Computed values

an As vacancy with added O near the interface of Al2O3 on Ga-terminated GaAs(001), 1.7 Å into the GaAs from interface 1, the upper cation-terminated (001) face of GaAs against Al2O3 | TASK (remark: one site in one model; the same calculation in HSE06 missed its lab check) | ε(+1/-1) − E_VBM, GaAs 0.91 eV